Simulation summary

Calculations on n = 3 Ruddlesden-Popper Ba4Pb3O10 with PBEsol yield a density of states within about 0.4 eV of the Fermi level of 0.456 states/eV per atom.
With PBEsol, we obtain for RbHgCO3F (P-6m2) a density of states within about 0.2 eV of the Fermi level of 0.296 states/eV per atom.
With HSE06, we obtain for Cd3Be2Se4Te (R3m) ([0001] axis strained uniaxially by +1%) a calculated band gap of 0.81 eV.
Calculations on BeO (P42/mnm) (+3% biaxial strain in the (100) plane, other dimensions held) with LDA yield an electron effective mass of 0.57 m_e.
Experiment gives unstrained CdSe (hexagonal, P63mc) a band gap of 1.7 eV. Calculations on wurtzite CdSe (P63mc) (-2.4% uniaxial strain along [1-100]) with DD-r²SCANH yield a calculated smallest direct gap of 1.854 eV.
Calculations on full-Heusler FeCo2In with HSE06 yield a bulk modulus of 110 GPa.
With r2SCAN, we obtain for BaCaMg4As4 (Cmme) a volume of 24.6 Å³/atom.
Experiment gives CH4N2S (P21/c) at ambient pressure a refractive index of 1.685 (at 589 nm, middle principal value, 298 K). With HSE06+BSE, we obtain for CH4N2S (P21/c) (8 GPa) a binding energy of the lowest direct exciton of 1.429 eV and a refractive index at 589 nm with excitons of 1.983.